Compound; Functional; Segregation energy ΔE_seg vs. bulk [eV]; ΔSBH for electrons [eV]; Excess volume introduced by the dopant [Å^3]
Ga_Si defect coordinated to 1 Ge and 3 Si at site 1 in plane 2 of Si₀.₅Ge₀.₅/a-Ti₀.₃₃(Si,Ge)0.67 junction sample 4; r²SCAN (VASP, relaxed); -0.73; 0.259; 1.94